DFT results

Calculations on Hf2Si [I4/mcm, No. 140] (biaxially strained by +1.2% in the (001) plane) with BEEF-vdW (remark: without LO-TO splitting) yield a highest-frequency Γ mode without LO–TO splitting of 341 cm-1.
With r2SCAN meta-GGA, we obtain for Li2MgSSe3Sn [Cm, No. 8] (remark: doubtful) a hole effective mass (harmonic mean over directions) of 0.664 mₑ.
Calculations on AgMgSn [I4mm, No. 107] with HSE06 hybrid DFT (remark: doubtful: it relaxed to a cell whose proportions differ from the given one's by over 8%; without LO-TO splitting) yield a highest-frequency Γ mode without LO–TO splitting of 182 cm-1.
Calculations on HfMoTaW [Pm, No. 6] with DFT (PBEsol) (remark: without LO-TO splitting) yield a highest-frequency Γ mode without LO–TO splitting of 202 cm-1.
Calculations on I2Sr [R-3m, No. 166] with G0W0+BSE yield an exciton binding energy (lowest direct state) of 0.787 eV and a n(589 nm) with excitonic effects of 1.903. Measurements on I2Sr (Pbca) find a refractive index of 2.05 (at 435 nm, Eu-doped).
With DFT (PBEsol), we obtain for AgF2 [P21/c, No. 14] (biaxially strained by +1% in the (001) plane) an a of 3.660 Å, a lattice parameter b of 5.158 Å, a lattice constant c of 5.807 Å, a D_calc of 5.394 g/cm³, a mean nearest-neighbour distance of 2.074 Å and a shortest center-to-vertex distance in the Ag coordination polyhedron of 2.074 Å. In experiments on unstrained AgF2 (orthorhombic, Pbca), the density is 5.942 g/cm³.
With TASK, we obtain for hexagonal Gd2O3 [P-3m1, No. 164] (biaxially strained by -2.4% in the (10-10) plane) a calculated band gap of 5.0 eV. Experimentally, unstrained Gd2O3 (bixbyite, Ia-3) has a band gap of 5.3 eV.
With PET-MAD-S 1.6 (machine-learned potential), we obtain for Ca2PdH4 [I4/mmm] an incompressibility of 47 GPa.
With DFT (PBEsol), we obtain for AsBi3Y4 [Cmmm, No. 65] a ΔEf of -1.1 eV/atom.
Calculations on GeO7SiY2 [P21/m, No. 11] with HSE06 hybrid DFT yield a calculated band gap of 6.2 eV.
With DFT (PBEsol), we obtain for S3Se2TeZn6 [P3m1, No. 156] (biaxially strained by +1.5% in the (0001) plane) an energy difference ΔE with respect to the unstrained lattice of 3.923 meV atom⁻¹ and an average in-plane stress (σxx + σyy)/2 (tensile > 0) of 1.896 GPa.
With HSE06 hybrid DFT, we obtain for CoPS4 [C2/m, No. 12] a calculated smallest direct gap of 1.637 eV.